Relaxed structures from a DFT study of F on O's site next to La on Zr's site in ZrSiO4 (I41/amd)

They can include metastable forms, forms that only their symmetry keeps from distorting, and reference structures, such as a clean host or a free molecule. Many lattices were held, and may come from another functional. Learned potentials proposed many of the starting structures, and made any amorphous part.

A supercell with the defect (1 F, 1 La, 119 O, 30 Si and 29 Zr atoms, charge -1, net moment 1 μB), relaxed in HSE06:
180
Lattice="-9.9342 3.3114 -8.982 3.3114 9.9342 8.982 9.9342 -3.3114 -8.982" pbc="T T T"
O -0.001 0.439 -16.804
Si -0.006 1.651 -15.719
O 1.211 1.643 -14.642
O -1.215 1.673 -14.63
Zr -3.31 1.738 -14.225
O 3.356 -0.425 -13.791
O -0.011 3.747 -13.14
Zr 0.001 1.652 -12.719
O 2.09 1.644 -12.298
O -4.532 1.708 -12.288
O -2.086 1.704 -12.29
O 2.073 4.961 -11.635
Zr 6.637 -1.641 -11.239
Si -3.308 1.681 -11.22
Si 3.314 1.654 -11.228
Zr -0.012 4.959 -11.226
O 0.003 0.423 -10.821
O -6.625 2.878 -10.811
O 0.009 2.856 -10.799
O 3.327 0.437 -10.151
O 3.3 2.872 -10.151
O 3.354 7.044 -10.161
O -3.3 2.886 -10.133
Si 0.008 1.628 -9.731
Si 6.618 1.683 -9.739
Zr -3.318 4.978 -9.726
Zr 3.296 4.963 -9.726
O 5.415 -1.607 -9.321
O 7.844 -1.599 -9.324
O -1.222 4.934 -9.322
O 1.208 4.938 -9.318
O -5.415 4.962 -9.314
O 5.406 4.98 -9.313
O 1.289 8.286 -8.832
O -1.219 1.594 -8.671
O 1.234 1.593 -8.669
O 5.398 1.706 -8.665
Si 6.63 -1.524 -8.246
Zr -3.289 1.669 -8.235
Zr 3.311 1.656 -8.236
Si -0.007 4.857 -8.235
Si -6.631 4.966 -8.237
Zr 3.341 8.268 -8.249
O 3.329 -0.44 -7.814
O 3.32 3.748 -7.819
O -3.323 3.754 -7.813
O -3.349 6.18 -7.833
O 3.338 6.174 -7.831
O 6.623 -0.292 -7.192
O 0.001 3.587 -7.237
O -6.624 3.751 -7.163
O 6.625 3.785 -7.153
O -6.651 6.182 -7.163
O 6.643 6.211 -7.159
O -0.01 5.996 -7.108
La -0.001 8.297 -6.782
Zr 0.013 1.596 -6.723
Zr 6.614 1.724 -6.737
Si -3.35 4.974 -6.734
Si 3.344 4.966 -6.737
O -2.084 1.637 -6.329
O 2.109 1.627 -6.325
O -4.502 1.672 -6.324
O 4.533 1.673 -6.315
O 8.699 1.662 -6.319
O 2.275 8.249 -6.345
O -4.661 8.28 -6.282
O -2.278 8.261 -6.347
O 4.658 8.285 -6.283
O -4.585 4.983 -5.676
O 4.581 4.981 -5.681
O 8.722 4.973 -5.656
O -2.18 4.968 -5.632
O 2.175 4.956 -5.632
Si 9.913 1.65 -5.24
Si -3.289 1.66 -5.244
Si 3.315 1.653 -5.241
Zr -0.003 4.845 -5.249
Zr -6.634 4.966 -5.235
Zr 6.629 4.997 -5.229
Si -3.432 8.282 -5.231
Si 3.43 8.276 -5.231
O 0.01 0.347 -4.792
O 6.619 0.478 -4.818
O 0.008 2.744 -4.84
O 6.621 2.905 -4.808
O -6.677 7.044 -4.807
O 6.67 7.071 -4.808
O 0.001 9.608 -4.681
F 0 7.116 -4.529
O 3.309 0.436 -4.164
O -3.305 2.868 -4.157
O 3.322 2.863 -4.158
O 9.924 2.869 -4.177
O -3.353 9.5 -4.153
O 3.35 9.496 -4.158
O -3.362 7.078 -4.142
O 3.366 7.072 -4.138
Zr -3.305 4.975 -3.757
Zr 3.3 4.963 -3.76
Zr 9.939 4.967 -3.756
Si 0.009 1.581 -3.738
Si 6.617 1.687 -3.735
Si -6.656 8.263 -3.737
Si 6.654 8.29 -3.739
Si 0.001 8.474 -3.586
O -5.407 4.977 -3.322
O -1.235 4.956 -3.289
O 1.231 4.953 -3.287
O 5.4 4.982 -3.337
O 7.838 4.976 -3.316
O -1.206 1.617 -2.657
O 1.223 1.63 -2.657
O 5.4 1.659 -2.662
O 7.834 1.673 -2.663
O -5.431 8.267 -2.665
O 5.431 8.299 -2.666
O 7.859 8.279 -2.655
O -1.239 8.324 -2.6
O 1.242 8.324 -2.599
Si 6.608 4.977 -2.251
Zr 3.309 1.659 -2.247
Si -0.003 4.967 -2.238
Zr -3.349 8.286 -2.235
Zr 3.351 8.271 -2.235
O 9.93 3.741 -1.885
O 9.939 6.2 -1.888
O 3.31 3.744 -1.829
O -3.32 3.768 -1.824
O -3.314 6.209 -1.832
O 3.305 6.186 -1.822
O -3.3 10.378 -1.826
O -0.008 3.749 -1.155
O 6.575 3.75 -1.187
O -0.001 6.195 -1.163
O 6.575 6.2 -1.183
O -0.002 10.379 -1.176
Zr 0.003 1.648 -0.752
Si 3.296 4.962 -0.757
Si 9.933 4.972 -0.826
Si -3.297 11.597 -0.752
Zr 0.002 8.278 -0.689
Zr 6.641 8.28 -0.748
O 2.089 1.66 -0.331
O -2.094 8.289 -0.313
O 2.102 8.265 -0.31
O 4.539 8.268 -0.33
O 8.642 4.978 0.148
O -2.095 5.016 0.315
O 2.072 4.961 0.315
O 4.507 4.96 0.325
O -4.509 11.593 0.326
O -2.072 11.601 0.316
Zr -0.019 4.957 0.743
Zr 6.591 4.965 0.732
Si -3.313 8.307 0.751
Si 3.324 8.251 0.752
O -0.01 2.871 1.173
O -0.001 7.061 1.18
O 6.627 7.064 1.16
O 0.003 9.493 1.174
O 3.309 7.032 1.823
O 3.329 9.456 1.835
O 9.943 7.272 1.865
Zr 3.261 4.948 2.238
Si 6.631 8.276 2.244
Zr -3.263 11.605 2.239
Si 0.005 8.279 2.256
O 1.187 4.953 2.657
O 1.224 8.269 3.323
O 5.412 8.26 3.316
O 7.84 8.297 3.333
Zr 3.32 8.237 3.746
O 3.264 6.168 4.173
O 0.013 10.373 4.801
Zr 6.625 8.283 5.241
O 4.54 8.248 5.652
O 2.1 8.257 5.667
Si 3.325 8.265 6.734
O 3.363 9.493 7.797
